DFT results

Crystal; Space group; Case; Method; Remark; Result
Al3AsS6; P6_3; -; HSE06 hybrid DFT; -; calculated band gap 3.49 eV
AgAlCdTe4Zn; I-4; -; r2SCAN meta-GGA; -; "density 5.48 g/cm³; energy above competing phases 2 meV/atom; cohesive energy 2.76 eV/atom"
La3Rh6Sb5; Pmmn; -; r2SCAN meta-GGA; -; calculated band gap 0.00 eV
AgP3; I-42d; (116) face; r2SCAN meta-GGA; may be polar; surface energy 0.53 J/m2
Hf3NiSe6; P6_3cm; -; r2SCAN+rVV10; -; energy of formation -1.35 eV/atom
ordered W0.5Mo0.5O3; R-3; -; r2SCAN+U; without LO-TO splitting; top optical phonon 1033 cm-1
Sr3Mg6Si5; P63/m; (10-13) surface; r2SCAN meta-GGA; may be polar; surface energy 0.87 J/m2
AlF6Mo; R-3; -; r2SCAN+U+rVV10; the magnetic order is undecided; "largest atomic moment 1.77 μB; magnetisation 0.37 T; lead of parallel spins over the best other order 0.0 meV per magnetic atom"